| crystal | method | remark | result |
|---|---|---|---|
| Ge monomer on Mo(100) | transition-state theory on r2SCAN+rVV10 with PBEsol's prefactor | this method missed its lab check on barriers; the slab's magnetism may be an artefact; the prefactor is assumed, and may be tenfold off | rate per path of exchange with a surface atom (25 °C) 4.2e-21 s⁻¹; rate per path of exchange with a surface atom (100 °C) 1.9e-14 s⁻¹; rate per path of exchange with a surface atom (250 °C) 7.3e-07 s⁻¹; rate per path of exchange with a surface atom (400 °C) 0.012 s⁻¹ |
| a single Pt adatom on W(100) | transition-state theory on r2SCAN+rVV10 | this method missed its lab check on barriers; the slab's magnetism may be an artefact; the prefactor is assumed, and may be tenfold off | rate per path of exchange with a surface atom (25 °C) 7.4e-12 s⁻¹; rate per path of exchange with a surface atom (100 °C) 3.6e-07 s⁻¹; rate per path of exchange with a surface atom (250 °C) 0.079 s⁻¹; rate per path of exchange with a surface atom (400 °C) 72 s⁻¹ |
| W/Ti(0001) (single adatom, 1.5% biaxial tensile strain) | transition-state theory on RPBE | not checked against measurements; functionals disagree on its spin; the prefactor is assumed, and may be tenfold off | rate per path of exchange with a surface atom (25 °C) 0.39 s⁻¹; rate per path of exchange with a surface atom (100 °C) 220 s⁻¹; rate per path of exchange with a surface atom (250 °C) 330000 s⁻¹; rate per path of exchange with a surface atom (400 °C) 2e+07 s⁻¹ |
| Os monomer on Au(100) | transition-state theory on r2SCAN+rVV10 | this method missed its lab check on barriers; the adatom is metastable, as it's lower once it enters or rearranges the surface; the prefactor is assumed, and may be tenfold off | rate per path of exchange with a surface atom (25 °C) 2e+10 s⁻¹; rate per path of exchange with a surface atom (100 °C) 5.8e+10 s⁻¹ |
| a single Cr adatom on Al(110) | transition-state theory on RPBE with r2SCAN+rVV10's prefactor | the same calculation in r2SCAN+rVV10 missed its lab check on barriers; the adatom is metastable, as it's lower once it enters or rearranges the surface; the prefactor is assumed, and may be tenfold off | rate per path of exchange with a surface atom (25 °C) 9.9e+07 s⁻¹; rate per path of exchange with a surface atom (100 °C) 8e+08 s⁻¹; rate per path of exchange with a surface atom (250 °C) 8.8e+09 s⁻¹; rate per path of exchange with a surface atom (400 °C) 3.3e+10 s⁻¹ |